Task: estimate the r²SCAN+rVV10 result for Si–Ba–O–N glass (36.1 at.% Si, 4 at.% Ba, 26.9 at.% O and 32.9 at.% N) (remark: a learned potential made the glass).
Answer: harmonic vibrational heat capacity per unit mass at 500 K 0.799 J/(g K) and harmonic vibrational heat capacity per unit mass at 600 K 0.853 J/(g K)

Task: estimate the r²SCAN+rVV10 result for Zr–Ti–Y–O glass (19.7 at.% Zr, 7.6 at.% Ti, 7.3 at.% Y and 65.5 at.% O) (remark: a learned potential made the glass).
Answer: harmonic vibrational heat capacity per unit mass at 100 K 0.189 J/(g K), harmonic vibrational heat capacity per unit mass at 150 K 0.299 J/(g K), harmonic vibrational heat capacity per unit mass at 200 K 0.384 J/(g K), harmonic vibrational heat capacity per unit mass at 250 K 0.447 J/(g K), harmonic vibrational heat capacity per unit mass at 300 K 0.492 J/(g K) and harmonic vibrational heat capacity per unit mass at 400 K 0.548 J/(g K)

Task: estimate the r²SCAN+rVV10 result for Hf–La–Si–O glass (19.8 at.% Hf, 12.4 at.% La, 3.2 at.% Si and 64.6 at.% O) (remark: a learned potential made the glass).
Answer: harmonic vibrational heat capacity per unit mass at 500 K 0.351 J/(g K) and harmonic vibrational heat capacity per unit mass at 600 K 0.362 J/(g K)

Q: What does r²SCAN give for non-crystalline FeCrB (atomic ratio Fe:Cr:B = 73:16:11) (remark: a learned potential made the glass)?
A: The harmonic vibrational heat capacity per unit mass at 100 K is 0.248 J/(g K), the harmonic vibrational heat capacity per unit mass at 150 K is 0.341 J/(g K), the harmonic vibrational heat capacity per unit mass at 200 K is 0.392 J/(g K), the harmonic vibrational heat capacity per unit mass at 250 K is 0.422 J/(g K), the harmonic vibrational heat capacity per unit mass at 300 K is 0.441 J/(g K) and the harmonic vibrational heat capacity per unit mass at 400 K is 0.462 J/(g K).

Q: What does r²SCAN+rVV10 give for GePSe glass (atomic ratio Ge:P:Se = 15:12:73) (remark: a learned potential made the glass)?
A: The harmonic vibrational heat capacity per unit mass at 500 K is 0.336 J/(g K) and the harmonic vibrational heat capacity per unit mass at 600 K is 0.339 J/(g K).

Task: estimate the r²SCAN+rVV10 result for amorphous As7S73Te20 (remark: a learned potential made the glass).
Answer: harmonic vibrational heat capacity per unit mass at 500 K 0.443 J/(g K) and harmonic vibrational heat capacity per unit mass at 600 K 0.448 J/(g K)

Q: What does r²SCAN+rVV10 give for SnGeTeS glass (atomic ratio Sn:Ge:Te:S = 10:50:23:17) (remark: a learned potential made the glass)?
A: The harmonic vibrational heat capacity per unit mass at 100 K is 0.210 J/(g K), the harmonic vibrational heat capacity per unit mass at 150 K is 0.250 J/(g K), the harmonic vibrational heat capacity per unit mass at 200 K is 0.269 J/(g K), the harmonic vibrational heat capacity per unit mass at 250 K is 0.279 J/(g K), the harmonic vibrational heat capacity per unit mass at 300 K is 0.286 J/(g K) and the harmonic vibrational heat capacity per unit mass at 400 K is 0.292 J/(g K).

Task: estimate the r²SCAN+rVV10 result for Hf–La–Ta–O glass (16 at.% Hf, 13.5 at.% La, 5.2 at.% Ta and 65.3 at.% O) (remark: a learned potential made the glass).
Answer: harmonic vibrational heat capacity per unit mass at 500 K 0.337 J/(g K) and harmonic vibrational heat capacity per unit mass at 600 K 0.346 J/(g K)

Q: What does r²SCAN+rVV10 give for Hf–Mg–Sr–O–N glass (29.1 at.% Hf, 4.4 at.% Mg, 2.9 at.% Sr, 59.8 at.% O and 3.8 at.% N) (remark: a learned potential made the glass)?
A: The harmonic vibrational heat capacity per unit mass at 100 K is 0.124 J/(g K), the harmonic vibrational heat capacity per unit mass at 150 K is 0.183 J/(g K), the harmonic vibrational heat capacity per unit mass at 200 K is 0.230 J/(g K), the harmonic vibrational heat capacity per unit mass at 250 K is 0.264 J/(g K), the harmonic vibrational heat capacity per unit mass at 300 K is 0.290 J/(g K) and the harmonic vibrational heat capacity per unit mass at 400 K is 0.322 J/(g K).

Task: estimate the r²SCAN+rVV10 result for Si–Zr–P–O glass (23.4 at.% Si, 7.6 at.% Zr, 2 at.% P and 67 at.% O) (remark: a learned potential made the glass; the cells have voids).
Answer: harmonic vibrational heat capacity per unit mass at 100 K 0.238 J/(g K), harmonic vibrational heat capacity per unit mass at 150 K 0.366 J/(g K), harmonic vibrational heat capacity per unit mass at 200 K 0.471 J/(g K), harmonic vibrational heat capacity per unit mass at 250 K 0.557 J/(g K), harmonic vibrational heat capacity per unit mass at 300 K 0.628 J/(g K) and harmonic vibrational heat capacity per unit mass at 400 K 0.735 J/(g K)

Q: What does r²SCAN+rVV10 give for Si–Al–Ti–O glass (22.3 at.% Si, 9.4 at.% Al, 3.1 at.% Ti and 65.1 at.% O) (remark: a learned potential made the glass)?
A: The harmonic vibrational heat capacity per unit mass at 500 K is 0.961 J/(g K) and the harmonic vibrational heat capacity per unit mass at 600 K is 1.02 J/(g K).

Q: What does r²SCAN+rVV10 give for Hf–La–Si–O–N glass (20.3 at.% Hf, 15.8 at.% La, 4.5 at.% Si, 31.5 at.% O and 27.9 at.% N) (remark: a learned potential made the glass)?
A: The harmonic vibrational heat capacity per unit mass at 100 K is 0.133 J/(g K), the harmonic vibrational heat capacity per unit mass at 150 K is 0.187 J/(g K), the harmonic vibrational heat capacity per unit mass at 200 K is 0.228 J/(g K), the harmonic vibrational heat capacity per unit mass at 250 K is 0.259 J/(g K), the harmonic vibrational heat capacity per unit mass at 300 K is 0.281 J/(g K) and the harmonic vibrational heat capacity per unit mass at 400 K is 0.310 J/(g K).

Q: What does r²SCAN+rVV10 give for amorphous Al55Hf40Sr5 oxide (remark: a learned potential made the glass)?
A: The harmonic vibrational heat capacity per unit mass at 500 K is 0.490 J/(g K) and the harmonic vibrational heat capacity per unit mass at 600 K is 0.512 J/(g K).

Q: What does r²SCAN+rVV10 give for Al–Si–Hf–O glass (19 at.% Al, 12.8 at.% Si, 4.7 at.% Hf and 63.5 at.% O) (remark: a learned potential made the glass)?
A: The harmonic vibrational heat capacity per unit mass at 100 K is 0.197 J/(g K), the harmonic vibrational heat capacity per unit mass at 150 K is 0.320 J/(g K), the harmonic vibrational heat capacity per unit mass at 200 K is 0.425 J/(g K), the harmonic vibrational heat capacity per unit mass at 250 K is 0.511 J/(g K), the harmonic vibrational heat capacity per unit mass at 300 K is 0.581 J/(g K) and the harmonic vibrational heat capacity per unit mass at 400 K is 0.682 J/(g K).

Task: estimate the r²SCAN result for non-crystalline MgCaZr (atomic ratio Mg:Ca:Zr = 45:36:19) (remark: a learned potential made the glass; the alloy has partly unmixed).
Answer: harmonic vibrational heat capacity per unit mass at 100 K 0.409 J/(g K), harmonic vibrational heat capacity per unit mass at 150 K 0.492 J/(g K), harmonic vibrational heat capacity per unit mass at 200 K 0.529 J/(g K), harmonic vibrational heat capacity per unit mass at 250 K 0.547 J/(g K), harmonic vibrational heat capacity per unit mass at 300 K 0.558 J/(g K) and harmonic vibrational heat capacity per unit mass at 400 K 0.569 J/(g K)

Task: estimate the r²SCAN+rVV10 result for Zn24.2In20.6O55.2 glass (remark: a learned potential made the glass).
Answer: harmonic vibrational heat capacity per unit mass at 100 K 0.197 J/(g K), harmonic vibrational heat capacity per unit mass at 150 K 0.280 J/(g K), harmonic vibrational heat capacity per unit mass at 200 K 0.341 J/(g K), harmonic vibrational heat capacity per unit mass at 250 K 0.385 J/(g K), harmonic vibrational heat capacity per unit mass at 300 K 0.416 J/(g K) and harmonic vibrational heat capacity per unit mass at 400 K 0.453 J/(g K)

Q: What does r²SCAN+rVV10 give for Hf–Nb–La–Ti–O glass (15.9 at.% Hf, 7.3 at.% Nb, 6.6 at.% La, 3.3 at.% Ti and 66.8 at.% O) (remark: a learned potential made the glass)?
A: The harmonic vibrational heat capacity per unit mass at 500 K is 0.393 J/(g K) and the harmonic vibrational heat capacity per unit mass at 600 K is 0.406 J/(g K).

Task: estimate the r²SCAN+rVV10 result for amorphous Si86B14 oxynitride with 79% N (remark: a learned potential made the glass).
Answer: harmonic vibrational heat capacity per unit mass at 100 K 0.171 J/(g K), harmonic vibrational heat capacity per unit mass at 150 K 0.323 J/(g K), harmonic vibrational heat capacity per unit mass at 200 K 0.467 J/(g K), harmonic vibrational heat capacity per unit mass at 250 K 0.595 J/(g K), harmonic vibrational heat capacity per unit mass at 300 K 0.704 J/(g K) and harmonic vibrational heat capacity per unit mass at 400 K 0.873 J/(g K)

Task: estimate the r²SCAN+rVV10 result for In24.9Zn18.8O56.2 glass (remark: a learned potential made the glass).
Answer: harmonic vibrational heat capacity per unit mass at 100 K 0.189 J/(g K), harmonic vibrational heat capacity per unit mass at 150 K 0.269 J/(g K), harmonic vibrational heat capacity per unit mass at 200 K 0.329 J/(g K), harmonic vibrational heat capacity per unit mass at 250 K 0.372 J/(g K), harmonic vibrational heat capacity per unit mass at 300 K 0.402 J/(g K) and harmonic vibrational heat capacity per unit mass at 400 K 0.438 J/(g K)

Task: estimate the r²SCAN+rVV10 result for Al–Hf–O–N glass (28.9 at.% Al, 12.4 at.% Hf, 39.9 at.% O and 18.8 at.% N) (remark: a learned potential made the glass).
Answer: harmonic vibrational heat capacity per unit mass at 500 K 0.544 J/(g K) and harmonic vibrational heat capacity per unit mass at 600 K 0.570 J/(g K)

Q: What does r²SCAN+rVV10 give for Sn20.6Zn19O60.3 glass (remark: a learned potential made the glass)?
A: The harmonic vibrational heat capacity per unit mass at 500 K is 0.483 J/(g K) and the harmonic vibrational heat capacity per unit mass at 600 K is 0.497 J/(g K).

Q: What does r²SCAN give for non-crystalline CoB (atomic ratio Co:B = 89:11) (remark: a learned potential made the glass; some cells are partly ordered)?
A: The harmonic vibrational heat capacity per unit mass at 100 K is 0.229 J/(g K), the harmonic vibrational heat capacity per unit mass at 150 K is 0.317 J/(g K), the harmonic vibrational heat capacity per unit mass at 200 K is 0.366 J/(g K), the harmonic vibrational heat capacity per unit mass at 250 K is 0.395 J/(g K), the harmonic vibrational heat capacity per unit mass at 300 K is 0.414 J/(g K) and the harmonic vibrational heat capacity per unit mass at 400 K is 0.434 J/(g K).

Q: What does r²SCAN+rVV10 give for Y–Al–Hf–O glass (28.1 at.% Y, 5.8 at.% Al, 5.1 at.% Hf and 61 at.% O) (remark: a learned potential made the glass)?
A: The harmonic vibrational heat capacity per unit mass at 500 K is 0.498 J/(g K) and the harmonic vibrational heat capacity per unit mass at 600 K is 0.513 J/(g K).

Task: estimate the r²SCAN+rVV10 result for amorphous Ti63Si24La13 oxide (remark: a learned potential made the glass).
Answer: harmonic vibrational heat capacity per unit mass at 100 K 0.227 J/(g K), harmonic vibrational heat capacity per unit mass at 150 K 0.355 J/(g K), harmonic vibrational heat capacity per unit mass at 200 K 0.458 J/(g K), harmonic vibrational heat capacity per unit mass at 250 K 0.537 J/(g K), harmonic vibrational heat capacity per unit mass at 300 K 0.598 J/(g K) and harmonic vibrational heat capacity per unit mass at 400 K 0.682 J/(g K)

Task: estimate the r²SCAN result for non-crystalline CoZrP (atomic ratio Co:Zr:P = 74:8:18) (remark: a learned potential made the glass).
Answer: harmonic vibrational heat capacity per unit mass at 100 K 0.232 J/(g K), harmonic vibrational heat capacity per unit mass at 150 K 0.315 J/(g K), harmonic vibrational heat capacity per unit mass at 200 K 0.359 J/(g K), harmonic vibrational heat capacity per unit mass at 250 K 0.385 J/(g K), harmonic vibrational heat capacity per unit mass at 300 K 0.401 J/(g K) and harmonic vibrational heat capacity per unit mass at 400 K 0.417 J/(g K)

Q: What does r²SCAN+rVV10 give for Si–Sr–Ba–O glass (22.5 at.% Si, 13.6 at.% Sr, 2.7 at.% Ba and 61.2 at.% O) (remark: a learned potential made the glass)?
A: The harmonic vibrational heat capacity per unit mass at 100 K is 0.243 J/(g K), the harmonic vibrational heat capacity per unit mass at 150 K is 0.344 J/(g K), the harmonic vibrational heat capacity per unit mass at 200 K is 0.422 J/(g K), the harmonic vibrational heat capacity per unit mass at 250 K is 0.484 J/(g K), the harmonic vibrational heat capacity per unit mass at 300 K is 0.534 J/(g K) and the harmonic vibrational heat capacity per unit mass at 400 K is 0.608 J/(g K).

Task: estimate the r²SCAN+rVV10 result for Ta–Bi–Te–O glass (11.6 at.% Ta, 4.5 at.% Bi, 16.1 at.% Te and 67.8 at.% O) (remark: a learned potential made the glass).
Answer: harmonic vibrational heat capacity per unit mass at 500 K 0.363 J/(g K) and harmonic vibrational heat capacity per unit mass at 600 K 0.374 J/(g K)

Task: estimate the r²SCAN+rVV10 result for Zr–Hf–La–O–N glass (18.1 at.% Zr, 10.8 at.% Hf, 7.2 at.% La, 54.3 at.% O and 9.6 at.% N) (remark: a learned potential made the glass).
Answer: harmonic vibrational heat capacity per unit mass at 100 K 0.147 J/(g K), harmonic vibrational heat capacity per unit mass at 150 K 0.220 J/(g K), harmonic vibrational heat capacity per unit mass at 200 K 0.276 J/(g K), harmonic vibrational heat capacity per unit mass at 250 K 0.317 J/(g K), harmonic vibrational heat capacity per unit mass at 300 K 0.346 J/(g K) and harmonic vibrational heat capacity per unit mass at 400 K 0.383 J/(g K)

Task: estimate the r²SCAN+rVV10 result for Y–Si–Al–O glass (14.6 at.% Y, 12.4 at.% Si, 10.5 at.% Al and 62.5 at.% O) (remark: a learned potential made the glass).
Answer: harmonic vibrational heat capacity per unit mass at 100 K 0.217 J/(g K), harmonic vibrational heat capacity per unit mass at 150 K 0.340 J/(g K), harmonic vibrational heat capacity per unit mass at 200 K 0.439 J/(g K), harmonic vibrational heat capacity per unit mass at 250 K 0.517 J/(g K), harmonic vibrational heat capacity per unit mass at 300 K 0.578 J/(g K) and harmonic vibrational heat capacity per unit mass at 400 K 0.664 J/(g K)

Q: What does r²SCAN give for amorphous Fe41P22Zr19Co18 (remark: a learned potential made the glass)?
A: The harmonic vibrational heat capacity per unit mass at 100 K is 0.229 J/(g K), the harmonic vibrational heat capacity per unit mass at 150 K is 0.309 J/(g K), the harmonic vibrational heat capacity per unit mass at 200 K is 0.352 J/(g K), the harmonic vibrational heat capacity per unit mass at 250 K is 0.377 J/(g K), the harmonic vibrational heat capacity per unit mass at 300 K is 0.392 J/(g K) and the harmonic vibrational heat capacity per unit mass at 400 K is 0.409 J/(g K).

Q: What does r²SCAN+rVV10 give for Bi2O3 glass (remark: a learned potential made the glass)?
A: The harmonic vibrational heat capacity per unit mass at 500 K is 0.251 J/(g K) and the harmonic vibrational heat capacity per unit mass at 600 K is 0.255 J/(g K).

Task: estimate the r²SCAN+rVV10 result for GeAsSe glass (atomic ratio Ge:As:Se = 42:24:34) (remark: a learned potential made the glass).
Answer: harmonic vibrational heat capacity per unit mass at 500 K 0.325 J/(g K) and harmonic vibrational heat capacity per unit mass at 600 K 0.327 J/(g K)